rhombohedral Br1 N1 Sr1 Zn1 (space group R-3m) by DFT-PBEsol (remark: without LO-TO splitting) -> highest optical phonon frequency at Γ 453 cm^-1
trigonal Hf1 Mo1 Se3 Te1 (space group P3m1) by r2SCAN+rVV10 (remark: without LO-TO splitting) -> highest optical phonon frequency at Γ 302 cm^-1